Computed values

Formula  Symmetry  Case  Functional  Remark  Result
hexagonal AlB2P3  P63mc  -  BEEF-vdW  -  calculated width of the largest electronic gap close to EF 0.391 eV; calculated E_LUMO − E_HOMO 0.391 eV
rhombohedral Se2Zr  R-3m  nanosheet, thickness of 4 layers  rVV10  doubtful: the gap is so narrow that the bands may be inverted  conduction-band effective mass 0.36 m₀
orthorhombic Mn2O8WZr  Cmmm  -  GGA-PBEsol  not the ground state; without LO-TO splitting  ω_max(Γ) 767 cm-1
trigonal Al2HfO9Sr3  P-3m1  V_Sr^× (site 1 of 2), 45-atom cell, chemical potentials of the pure elements  SevenNet-l3i5 (machine-learned potential)  -  ΔEf 8.53 eV
V12ZnHg3N2  I4mm  -  SevenNet-0 (machine-learned potential)  -  Hill shear modulus 43.96 GPa; E_Hill 121.1 GPa; ω_max(Γ) of the simulation cell 526.4 cm-1; energy of mixing ΔE_mix (reference states: V6Zn2N and V6Hg2N, both in space group P4/mmm) -16.32 meV per atom; isotropic Poisson ratio (VRH) 0.378; polycrystalline P-wave velocity 5.049 km/s
fluorite-type PtSn2  -  W_Sn, 1 of 16 replaced  HSE  doubtful: it includes the strain energy of another functional's geometry  substitutional energy 2.73 eV
Se8Ta3W  -  V_Ta^× (site 1 of 3) in a sheet, simulation box of 36 atoms  r²SCAN+SOC  -  electron work function 5.51 eV
tetragonal AlAs5Ga2In2  I-4m2  (100)-oriented surface, 4.1 Å thin film  HSE12s+SOC  -  conduction band minimum below the vacuum level 3.56 eV
trigonal Ca2N2Sr  P-3m1  -  PBEsol+D3  -  conduction-band effective mass 0.26 m₀
Li2RaSnSe4  I-42m  (100) surface, 10.7 Å film  PET-MAD-S 1.6 (machine-learned potential)  -  surface energy per unit area 0.41 J/m^2
MgHfAs2  R3m  (11-20) surface, 3.8 Å film  PET-OMAD-S (machine-learned potential)  -  surface energy per unit area 0.79 J/m^2
monoclinic BiCuSnTe3  P21/m  -  r²SCAN  -  density of states within about 0.4 eV of the Fermi energy 0.224 states/eV per atom
trigonal Al6CuNiPt2  P3m1  (11-20)-oriented surface, 8.3 Å thin film  GGA-PBEsol  -  electron work function 4.80 eV
monoclinic Ga4In3O12Sc  C2/m  -  MACE-MPA-0 (machine-learned potential)  -  Hill shear modulus 70.68 GPa; E_Hill 185.1 GPa; ω_max(Γ) of the simulation cell 623.6 cm-1; energy of mixing ΔE_mix (reference states: InGaO3 and ScGaO3, both in space group P63/mmc) 9.500 meV per atom; isotropic Poisson ratio (VRH) 0.310; polycrystalline P-wave velocity 6.521 km/s
triclinic Br2CoO3Sb2  P-1  nanosheet, thickness of 2 layers  HSE  not the ground state  ionisation energy 6.80 eV
orthorhombic B2GaP3  Imm2  (100)-oriented surface, 8.4 Å thin film  GGA-PBEsol  -  surface energy per unit area 1.27 J/m^2